formula, space group, system, measured, functional, remark, result
first transition state in the aqueous cleavage of the Ge-Si bond of Ge(SiH3)(OH)2-SiH3 (a cluster model of SiGe) by OH⁻ with N(CH3)4⁺, -, "3 further explicit waters, etchant at 1 mol/L, its parts already together, associative path; at this point: Ge-O forms and 2 H transfers", -, ωB97M-V/SMD//B3LYP-D4, -, Wiberg bond index of the Ge–Si bond to the leaving group 0.94; central Ge atomic charge (IAO) 0.85 e; leaving Si atom charge (IAO) 0.42 e; WBI of the forming Ge–O bond 0.13
hydroxylated anatase TiO₂ (001) facet with 4.7 singly coordinated OH groups per nm², -, "S atom (in C2H5S; bonded to C, and to Ti of the surface; accepting an H bond from O) of the adsorbed product of the step OH* + EtSH → SEt* + H2O, coverage 0.78 per nm²", -, r2SCAN on r2SCAN+rVV10 geometries, the real surface's full reconstruction is left out; the product may have lower forms, "ground-state Bader charge of S -0.49 e; final-state Bader charge of S, including the core-hole charge -0.30 e; ΔN_Bader of the adsorbate (core-hole state minus ground state, overestimates charge transfer) 0.42"
gas-phase reaction GaH2(SH) → GaH2 + SH, -, -, -, r2SCAN-D4//PBE0-D3(BJ), not checked against measurements, bond dissociation enthalpy (BDE) at 298 K 363.6 kJ/mol
reaction Ti(N(CH3)2)4* → Ti(N(CH3)2)3* + N(CH3)2* on Si-terminated C54-TiSi2(111) precovered with 8.8 Si per nm², -, 1.82 nm² cell, -, optB88-vdW//rev-vdW-DF2, "the same calculation in rev-vdW-DF2 missed its lab check on clean surfaces' barriers; the barrier may be far too high, as the path may not begin at the reactant's lowest pose; the search may have missed a lower arrangement of the layer; the clean surface was searched harder than the layer; DFT didn't follow the whole path; it binds differently on the clean surface; the clean surface's cell may differ in width", "E_TS(covered) − E_TS(clean), both relative to the gas phase 0.64 eV"
"W adatom on a free-standing 1H-WS₂ monolayer with two neighbouring V_S2 column vacancies, top and bottom S missing in each", -, at the transition state for passing through, -, r2SCAN+rVV10, -, energy penalty for distorting the sheet 5.22 eV
gas-phase O-loss channel [ReOF]⁺ → [ReF]⁺ + O, -, -, -, ωB97M-V//ωB97X-D3(BJ), not checked against measurements, E_diss at 0 K 5.60 eV
gas-phase reaction Hf(CH3O)3Cp + cyclo[CH2SiH2CH2SiH2] → Hf(CH2SiH2CH2SiH2(cyclo[CHCHCHCHCH]))(CH3O)3, -, second reactant: a molecular model of a carbosilane ring of two Si; surface modeled: a low-k organosilicate, -, transition-state theory with Eckart tunneling on PBE0-D3(BJ)//ωB97X-D3(BJ), "not checked against measurements; another of the model's groups binds in the highest saddle, which may lie too low", log₁₀ of the second-order rate constant (cm³ molecule⁻¹ s⁻¹) in the infinite-pressure limit at 100 °C -39.7; log₁₀ of the second-order rate constant (cm³ molecule⁻¹ s⁻¹) in the infinite-pressure limit at 200 °C -34.7; log₁₀ of the second-order rate constant (cm³ molecule⁻¹ s⁻¹) in the infinite-pressure limit at 300 °C -31.4; log₁₀ of the second-order rate constant (cm³ molecule⁻¹ s⁻¹) in the infinite-pressure limit at 400 °C -29.1
one absorbed water molecule (undissociated or split into a hydroxyl pair) in an amorphous oxide with cation ratio In:Ga:Zn = 2:1:1, -, -, -, r2SCAN meta-GGA, "a learned potential made the glass; not checked against measurements, and a related check on crystals missed", standard deviation over sites beside voids of the energy as two hydroxyls less that as the whole molecule 0.31 eV
the reaction POF3* → PF2O* + F* on Mo(110), -, -, -, r2SCAN+rVV10//rev-vdW-DF2, not checked against measurements, energy of reaction with all species adsorbed separately -1.54 eV
4H-carborundum, -, "Ga-on-C substitution, on the 2b site with 4 Si neighbours at a mean 1.88 Å", "SiC (4H, P63mc): defect level above the valence band = 0.3 eV (for Ga, acceptor), defect level above the valence band = 0.27 eV (for Ga, acceptor)", r2SCAN with HSE06 band edges, the host's gap may be too narrow; this method missed its lab check, E(+2/+1) - E_VBM 0.72 eV; E_CBM - E(+2/+1) 2.42 eV; E(+1/0) - E_VBM 1.32 eV; E_CBM - E(+1/0) 1.82 eV; E(0/-1) - E_VBM 1.80 eV; E_CBM - E(0/-1) 1.34 eV
ZnMe2 adsorbed on a free monolayer of MoS2, -, "coverage 0.72 per nm², intact", -, ωB97M-V//r2SCAN+rVV10, not checked against measurements, adsorption energy E_ads (negative = exothermic) -0.39 eV
LaIr₂B₂C, I4/mmm, r2SCAN structure, -, PBEsol + Boltzmann transport with a constant mean free path, the same calculation in r2SCAN missed its lab check, 1/(e·abs(mean R_H)) at 295 K 1.96 ×10²² cm⁻³; μ_H/λ at 295 K (mean free path λ in nm) 2.51 cm²/Vs
"Y–Hf pair (neutral atoms, isolated)", -, "lowest electronic state found, relative to the separate atoms", -, scalar-relativistic ωB97M-V, not checked against measurements, interaction energy at a separation of 0.8 Å 575.6 eV; interaction energy at a separation of 0.9 Å 354.6 eV; interaction energy at a separation of 1 Å 222.0 eV
gas-phase abstraction Ir(MeCp)(chd) + CH3 → Ir(cyclo[CH2CHCHCHCHCH])(MeCp) + CH4, -, "chd: 1,3-cyclohexadiene", -, transition-state theory with Eckart tunneling on PBE0-D3(BJ)//ωB97X-D3(BJ), not checked against measurements, log₁₀ of the second-order rate constant (cm³ molecule⁻¹ s⁻¹) in the infinite-pressure limit at 100 °C -15.9; log₁₀ of the second-order rate constant (cm³ molecule⁻¹ s⁻¹) in the infinite-pressure limit at 200 °C -15.4; log₁₀ of the second-order rate constant (cm³ molecule⁻¹ s⁻¹) in the infinite-pressure limit at 300 °C -15.1; log₁₀ of the second-order rate constant (cm³ molecule⁻¹ s⁻¹) in the infinite-pressure limit at 400 °C -14.8
clean m-ZrO₂(1̄11), -, "I atom (bonded to 2 Zr of the surface) of reacted SiH2I2 (split into H2ISi (on O and Zr) and I (on Zr)), coverage 0.75 per nm²", -, HSE06 ΔSCF on r2SCAN+rVV10 geometries, "its lab check passed, but had no case like this; other products may be lower", iodine 3d5/2 ionisation energy referred to the adsorbate-free surface's vacuum level after calibration against a single measured line 624.02 eV
hcp Ru, P63/mmc, Zn on Ru's site, -, DFT (PBEsol), this method missed its lab check, "defect relaxation volume 0.2 Å^3; slope of the defect formation energy versus biaxial strain in the (001) plane (tensile positive) 18 meV/%; slope of defect formation energy vs. axial tensile strain, uniaxial stress in the [100] direction 7 meV/%"
reaction Si₂H₆* + Br* → SiH₃SiH₂* + HBr* on Si-terminated Mo₃Si(110), -, -, -, optB88-vdW//rev-vdW-DF2, the same calculation in rev-vdW-DF2 missed its lab check; an adsorbate has partly split, activation energy relative to the separately adsorbed reactants 0.98 eV
W(100) without adsorbates, -, "one impact of a neutral 25 eV He atom, incident along the normal, on a line that passes 1.19 Å from W at the top and 1.11 Å from W 1.5 Å below the top, slab at 0 K, at the moment of the greatest force on the projectile", -, RPBE on r2SCAN geometries, "not checked against measurements; one trajectory, not a mean", potential energy change ΔE_pot from the resting slab and far-off projectile 20.58 eV
non-crystalline Ga₂O₃, -, "O atom (of a hydroxyl; neighbours Ga at 1.85 Å (which has 4 O), Ga at 2.16 Å (5 O); H at 0.985 Å; 0.99 Å from the defect) at an O vacancy holding two H (charge +2; as one H on metal and a hydroxyl; the missing O was bonded to 3 Ga; nearest metals Ga at 1.8 Å, Ga at 1.8 Å, Ga at 2.6 Å, Ga at 3.1 Å and Ga at 3.5 Å)", -, HSE06 on r2SCAN geometries, such values missed their lab check; a learned potential made the glass, ¹⁷O NMR quadrupolar coupling parameter C_Q 8.02 MHz; η (EFG) 0.31
"hydrogen-containing amorphous carbon (36 at.% H, cell formula C₉₆H₅₄)", -, "one Kr atom, at one cell's lowest site, centred 2.38 Å from the nearest atom of the undisturbed glass, closest contact Kr to H 2.60 Å", -, rev-vdW-DF2 on r2SCAN+rVV10 geometries, not checked against measurements; the glass is a bond-switching model, incorporation energy relative to the isolated gas species (negative if bound) 0.19 eV
gaseous MoHCl3(NCMe)2, -, NCMe: acetonitrile, -, ωB97M-V//PBE0-D3(BJ), -, "broken-symmetry singlet–triplet energy difference, E(BS singlet) − E(triplet) 32.9 kJ/mol"
otherwise hydrogen-covered (110) surface of silicon, -, "reaction SiH2CH3* + H* → SiH2* + CH4(g) (elimination from an adsorbed fragment; the group's CH3 leaves with the other site's H) at two bonded surface atoms (Si-SiH2CH3 and Si-H), 1.25 nm² cell", -, rev-vdW-DF2//r2SCAN+rVV10, not checked against measurements; the path's product lies well above the lowest, "reaction energy (to the adsorbed products, before desorption) 1.92 eV"
one H substituting for O in amorphous In-Ga-Zn oxide (In:Ga:Zn = 4:2:3), -, "charge +1, with H bonded to Ga at 1.58 Å, Zn at 1.96 Å, and 2.59 Å from the nearest O", -, r2SCAN meta-GGA, a learned potential made the glass; this method's wavenumbers just missed their lab check, highest harmonic vibrational frequency of H 1829 cm⁻¹; Bader charge of H -0.43 e
OH⁻ formation from Ru(OH)₃ by gas-phase DEA with loss of neutral Ru(OH)₂, -, -, -, PBE0-D3(BJ)//ωB97X-D3(BJ), not checked against measurements, 0 K thermochemical threshold energy 1.39 eV